Computed values

Task: estimate the a mean-field microkinetic model on optB88-vdW//rev-vdW-DF2 (worse than guessing on published processes) result for thermal ALD of Mo on Mo(110) from MoOCl4, then CH3OH (doses: 10 Pa for 2 s then 100 Pa for 10 s, with 5 s purges) (remark: this model missed its lab check; saturation is unsure, as dense layers rebuild the surface; no growth of Mo, with solid MoO2 favoured; that may be false, as this functional puts deposition too far uphill).
Answer: net Mo atom uptake per ALD cycle at 200 °C 0.00 atoms/nm², net Mo atom uptake per ALD cycle at 300 °C 0.00 atoms/nm² and net Mo atom uptake per ALD cycle at 400 °C 0.00 atoms/nm²